Simulation summary

r²SCAN+rVV10 gives cubic Cs2NaBiBr6 (Fm-3m, #225) a formation enthalpy of -1.56 eV atom⁻¹.